First-principles data

crystal; space group; case; method; remark; electron affinity [eV]; experiment
ZnPbCl6; -; nanosheet; PBEsol; -; 6.14; -
Ga5AlN6(10-10); P31m; 9.5 Å thick; HSE06@PBE; -; 3.47; -
alpha-PbF2; Pnma; (010) surface, 3.9 Å film; LAK; -; 1.94; -
Ga2AlAs3; P3m1; (11-20) surface, 8.1 Å film; r2SCAN; -; 3.98; -
InGa5Se3S3; -; nanosheet; RPBE; doubtful; 4.05; -
lanthanum yttriate(010); P2_1/m; 5.6 Å thick; r2SCAN; -; 0.99; -
Cd4ZnTe5; R3m; (11-20) surface, 4.5 Å film; PBEsol; -; 3.35; -
MgGeAs2; I-42d; (110) surface, 6.3 Å film; PBEsol; -; 4.72; -
wurtzite magnesium telluride(11-20); -; 13.8 Å thick; PBE+D3(BJ); -; 3.19; -
ordered InSe0.5S0.5; P3m1; nanosheet, 3 layers thick; LDA; doubtful; 5.30; -
NaLiNb2Br12; Pc; sheet, 2 layers; PBE+D3(BJ); doubtful; 5.20; -
Sc2InAl2N5(110); C2/m; 11.7 Å thick; PBE; -; 2.82; -
PtPdSe4(010); P2_1/c; 5.9 Å thick; PBE; -; 4.22; -
mercury(II) sulfate(100); Pmn2_1; 6.6 Å thick; LDA; -; 6.11; -
IrCoSi2(100); P2_1; 4.6 Å thick; PBEsol; -; 4.73; -
Ga2AlPAs2(11-20); P3m1; 7.9 Å thick; LDA; -; 4.25; -
cotunnite-type ZrO2; Pnma; (001) surface, 12.9 Å film; r2SCAN; -; 4.11; ZrO2 (phase not stated): electron affinity 2.07 eV
zinc telluride(110); F-43m; 4.3 Å thick; HSE06; -; 2.61; ZnTe (cubic, F-43m): electron affinity 3.53 eV (298 K)
chalcopyrite copper aluminum sulfide(110); -; 9.4 Å thick; PBE; -; 4.05; -
cadmium(II) oxide(110); F-43m; 10.6 Å thick; r2SCAN; -; 5.23; -
ordered Si0.5Sn0.5(001); Pmma; H-capped slab of thickness 6.0 Å; PBE; -; 3.83; -
beta-GaAlO3(100); -; 5.8 Å thick; PBEsol; -; 3.76; -
Cd2STe; R3m; (11-20) surface, 8.9 Å film; LDA; -; 4.25; -
indium sesquioxide(110); C2/m; 9.5 Å thick; rev-vdW-DF2; -; 5.37; In2O3 (Ia-3): electron affinity 4.5 eV